Calculated properties

With r2SCAN, we obtain for CaVRh₂ (space group P4/mmm) a mean net atomic charge of Ca from Bader analysis of 1.24 e, a mean net atomic charge of V from Bader analysis of 1.23 e and a mean net atomic charge of Rh from Bader analysis of -1.24 e. With r2SCAN, we obtain for Fe3Rh2 (space group P4/mmm) a mean net atomic charge of Fe from Bader analysis of 0.45 e and a mean net atomic charge of Rh from Bader analysis of -0.68 e.